First-principles data

## diamond cubic Si, Se_Si–Oᵢ pair, defect charge 0, Cs point symmetry
HSE06 at r2SCAN's lattice results
mean distance from O to 2 Si neighbours (for the defect's O, 64-site cell, one k-point): 1.615 Å